Calculated properties

formula & space group & system & theory & remark & result \\
\hline
clean (-111) face of HfO2 in the monoclinic phase & - & O atom (in C3H7O; bonded to C, and to Hf of the surface) of the adsorbed product of the step Ti(OiPr)4 → Ti(OiPr)3* + OiPr*, adsorbate coverage of 0.76 per nm² & HSE06 ΔSCF on r2SCAN+rVV10 geometries & not checked against measurements; the product may have lower forms & core-level O 1s binding-energy shift (relative to O bonded to C and Ti in gaseous Ti(OiPr)4) -1.03 eV \\
polar dissociation of an isolated HfCl3(OAc) molecule to HfCl2(OAc)⁺ and Cl⁻ by electron impact & - & - & CCSD(T)//ωB97X-D3(BJ) & not checked against measurements & thermochemical threshold energy at 0 K 8.04 eV \\
SiC & F-43m & Ni on Si's site at the C core of the Lomer edge dislocation, Burgers vector 1/2⟨110⟩, line along ⟨110⟩, glide plane (001), core structure: 5/7 ring, one defect per 12.3 Å of line & r²SCAN & the crystal between the cell's cores is strongly sheared & distance from Ni to its nearest atom (at the core, charge -1) 2.04 Å; Löwdin charge of Ni (at the core, charge -1) 1.10 e; Hirshfeld moment of Ni (at the core, charge -1) 1.65 μB; distance of its best site from the core's centre (charge -1) 3.1 Å; excess Voronoi volume of its best site in the clean core (charge -1) 19.8 % \\
amorphous InZnO_x (In/Zn = 1/2) & - & Zn atom (with a share of the trapped electrons; neighbours O at 1.94, 1.98 and 2.02 Å; nearest metal Zn at 2.42 Å; 2.9 Å from the defect) at an O vacancy holding one H (charge -1; as H on metal; the missing O was bonded to 3 In and 2 Zn; nearest metals In at 1.8 Å, Zn at 2.1 Å, In at 2.3 Å, In at 2.8 Å and Zn at 2.9 Å) & LAK on r2SCAN geometries & such values missed their lab check; a learned potential made the glass; it may ionize in a larger cell; metals trap two of the electrons, and in HSE06 such forms are almost never as stable as charge +1 & quadrupole coupling C_Q of ⁶⁷Zn 11.6 MHz; field-gradient asymmetry η 0.30 \\
GeSe2 glass & - & one N2 molecule, lowest-energy site in one cell, centered 3.5 Å from the nearest atom of the pristine glass, shortest contact N–Se 3.53 Å & rev-vdW-DF2 on r2SCAN+rVV10 geometries & not checked against measurements; a learned potential made the glass & solution energy (from the free gas, negative if bound) -0.24 eV \\
MgO & Fm-3m & B on Mg's site next to Ti on Mg's site, charge 0, spin 3/2, about C1 symmetry, nucleus: O with 1 B at 1.54 Å and 5 Mg at 2.08 to 2.33 Å, 4.44 Å from the atom with the most spin & HSE06 & a state with opposed spins is lower; the ground state is unsure & net p spin on the atom (in its PAW sphere) 0.021 electrons \\
(Y, Li) co-doped anatase TiO2 (1 Y_Ti + 1 Li_i in 16 f.u.) & - & most favorable arrangement found, P1 symmetry, no external stress, a ≤ b in the ideal anatase frame & PBEsol & the same calculation in r2SCAN+rVV10 missed its lab check; the cell is polar, so this may be a frozen ferroelectric's response & soft-mode frequency along a 223 cm-1; soft-mode frequency along b 219 cm-1; soft-mode frequency along c 287 cm-1; soft-mode share of the ionic permittivity along a 0.12; soft-mode share of the ionic permittivity along b 0.35; soft-mode share of the ionic permittivity along c 0.11 \\
InAs(110) (clean surface) & - & Ti atom (in Cl3Ti; bonded to 3 Cl, and to As of the surface) of the adsorbed product of the step TiCl4 → TiCl3* + Cl*, adsorbate coverage of 0.64 per nm² & r2SCAN ΔSCF on r2SCAN+rVV10 geometries & its lab check passed, but had no case like this; its calibration, in a metal, may not carry over; the product may have lower forms; less sure, as electrons probably drifted into a level that the hole pulls down; less sure for a transition metal in a compound & core-level Ti 2p3/2 binding energy (from the vacuum level of the adsorbate-free surface, calibrated to one measured line) 461.10 eV \\
gaseous AlCl2(hfac) & - & name: dichloro(hexafluoroacetylacetonato)aluminium & G0W0@ωB97X-D3(BJ)//ωB97X-D3(BJ) & not checked against measurements & binding energy of occupied level 20 (counted from the highest, with levels of like energy grouped) 19.8 eV; binding energy of occupied level 21 (counted from the highest, with levels of like energy grouped) 20.3 eV; binding energy of occupied level 22 (counted from the highest, with levels of like energy grouped) 21.3 eV; binding energy of occupied level 23 (counted from the highest, with levels of like energy grouped) 22.2 eV; binding energy of occupied level 24 (counted from the highest, with levels of like energy grouped) 23.1 eV; binding energy of occupied level 25 (counted from the highest, with levels of like energy grouped) 24.8 eV \\
single Sb adatom on the Pd(111) surface & - & - & PBEsol & - & distance to the nearest Pd atom (at the easiest hop's saddle) 2.46 Å; height above the clean surface's outermost atom (at the easiest hop's saddle) 1.88 Å; Bader charge (at the easiest hop's saddle) 0.60 e; magnitude of its Hirshfeld spin moment (at the easiest hop's saddle) 0.00 μB \\
SiBr3CH2CH3···Al(C2H5)2Br product complex formed by gas-phase ligand exchange between SiBr4 and Al(C2H5)3 & - & multiplicity: singlet & ωB97M-V//ωB97X-D3(BJ) & not checked against measurements & enthalpy at 298 K relative to the separated reactants -163.3 kJ/mol \\
a-InGaZnO (In:Ga:Zn = 3:2:1) & - & In atom (with a share of the trapped electrons; neighbours O at 2.12, 2.21, 2.22 and 2.34 Å; H at 2.11 Å; nearest metal Ga at 2.53 Å; 1.82 Å from the defect) at an O vacancy holding one H (charge -1; as H on metal; the missing O was bonded to 2 In and 1 Ga; nearest metals Ga at 1.7 Å, In at 1.8 Å, In at 2.2 Å, Ga at 3.1 Å and Ga at 3.4 Å) & LAK ΔSCF on r2SCAN geometries & not checked against measurements; a learned potential made the glass; it may ionize in a larger cell; metals trap two of the electrons, and in HSE06 such forms are almost never as stable as charge +1; without the cell's charged background, about 0.2 eV higher per unit of positive charge & core-level In 3d binding-energy shift (relative to its element's mean in the defect-free film) -0.51 eV \\